First-principles data

When hexagonal Y2O2Se (space group #194) is calculated with r²SCAN+rVV10, the magnetization M is 0.00 μB/atom.

We ran DFT (r2SCAN) on monoclinic HfZr5N8 (space group #11) and found that its calculated density is 7.17 g/cm3, its energy above the lowest-energy combination of other phases is -3 meV per atom and its atomization energy per atom is 7.05 eV/atom.

We ran DFT (r2SCAN) on the (100) surface of Lu2MgO4 (space group Fd-3m) and found that its γ_surf is 1.23 J/m2.

When GeS (space group Cmcm) is calculated with r²SCAN+D4 with independent particles and HSE06's gap, where absorption reaches 1 per μm (remark: by direct transitions alone, 0.11 eV above the indirect gap), the photon energy at which the absorption coefficient reaches 1 μm⁻¹ is 0.71 eV.

We ran DFT-PBEsol on rhombohedral Hf5ReOs4 (space group #166) and found that its calculated density is 18.19 g/cm3 and its N(E_F) is 0.24 per eV per atom.

We ran Boltzmann equation in r²SCAN on hexagonal ScAlO3 (space group #185) (temperature: 300, grain: 20) and found that its average lattice thermal conductivity at 300 K from the Boltzmann transport equation with r2SCAN is 17.44 W/(m K), its 300 K lattice thermal conductivity (LTC) in the lowest-κ direction from r2SCAN Boltzmann transport calculations is 17.10 W/(m K), its lattice thermal conductivity anisotropy ratio κ_max/κ_min at 300 K (BTE, r2SCAN) is 1.06, its average frequency-normalised phonon linewidth at 300 K (Boltzmann transport, r2SCAN) is 1.30 %, its r2SCAN BTE coherent share of κ_lat at 300 K is 6.00 % and its average lattice thermal conductivity at 300 K for a grain size of 20 nm (r2SCAN) is 6 W/(m K).

When cubic Mg3GaN (space group #221) is calculated with DFT (r2SCAN), the 300 K resistivity of 8-nm-wide square nanowires from r2SCAN, corrected for spin-orbit interaction where applicable is 29.2 μΩ cm, the τ_Drude (300 K, r2SCAN, SOC-corrected where applicable) is 14.6 fs, the electrical resistivity due to phonon scattering at 77 K in the Ziman approximation, using r2SCAN with any correction for spin-orbit interaction is 1.64 μΩ cm, the plasma energy ħω_p calculated with r2SCAN, including any SOC shift is 5.01 eV, the temperature coefficient of resistivity (TCR) due to electron-phonon scattering at 300 K is 0.396 % per K and the ρ_max/ρ_min over directions (r2SCAN, SOC-corrected where applicable) is 1.00.

We ran G0W0@r²SCAN on α-LiAlO2 (space group #166) and found that its calculated G0W0+SOC direct band gap is 10.24 eV and its calculated minimum direct gap minus fundamental gap from G0W0 with spin-orbit coupling is 0.11 eV.

We ran DFT (r2SCAN) on orthorhombic MnGeO4 (space group #65) and found that its direction-averaged CLTE at 300 K (full QHA with r2SCAN) is 5.4 10⁻⁶/K, its fraction of the positive contribution to thermal expansion canceled by modes with negative Grüneisen parameters at 300 K (r2SCAN) is 0.00 % and its ratio of lattice thermal conductivity to coefficient of linear thermal expansion at 300 K (r2SCAN) is 8.54 MW/m.

We ran DFT (r2SCAN) on the (100) surface of Cs2PbGe (space group I41/a) (remark: may be polar) and found that its γ_surf is 0.22 J/m2.

When tetragonal K4Ca4Mn8Sn3Sb5 (space group #99) is calculated with DFT (r2SCAN), the highest magnetic moment on any atom is 4.18 μB, the volume magnetization μ_0M is 0.00 T, the abs(P(E_F)) is 0.00 % and the min(E_non-FM) − E_FM is -209 meV per magnetic atom.

When VGa3Sb4 (space group P-43m) is calculated with r²SCAN+rVV10, the highest magnetic moment on any atom is 2.07 μB, the volume magnetization μ_0M is 0.00 T and the min(E_non-FM) − E_FM is -28 meV per magnetic atom.